Computed values

According to PBEsol, the band of the Si-O stretch of OH bonded to Si (mixed with the bend of OH bonded to Si; motion of the slab's own bonds; the lower in wavenumber of 2 such; 2 modes per cell) at the reacting site after the step O-HfBr3* + H2O → O-HfBr2(OH)* + HBr (earlier: HfBr4 binds at O-H and loses Br as HBr) on (101) surface of α-cristobalite SiO₂ with 4.9 Q³ silanols/nm² (simulation cell of 1.6 nm²) (remark: the product may have lower forms) has a mean length of the stretching bonds of 1.647 Å.